First-principles data

compound, space group, system, method, magnetic moment [μB per atom]
FeCo4Ni7 intermetallic, P-1, "(001)-oriented surface, film thickness 18.0 Å", DFT-LDA, 1.14